crystal & symmetry & method & remark & ΔE_mix vs. Fddd RuAl2 and Fddd RuGa2 [meV/atom] \\
\hline
Ru2Al3Ga & C2 & r2SCAN meta-GGA & doubtful: two programs disagree under PBEsol & -4.645 \\